Calculated properties

Calculations on a complex of Mg on the Hf site and Y on the Hf site in m-HfO₂ (charge 0, spin 1/2, about C1 symmetry, nucleus: Y with 7 O at 2.16 to 2.39 Å, part of the defect, 3.23 Å from the atom with the most spin) with DD-PBE0 on HSE06 geometries yield an integrated spin magnetization in the atom's Voronoi volume of 0.003 electrons. Calculations on Be on C's site in 4H-SiC (P63mc) (4H polytype, charge +3, spin 1/2, on the quasi-cubic site of C, about C1 symmetry, nucleus: Si with 4 C at 1.87 to 1.89 Å, 3.07 Å from the atom with the most spin) with DD-PBE0 on HSE06 geometries yield an integrated spin magnetization in the atom's Voronoi volume of 0.007 electrons.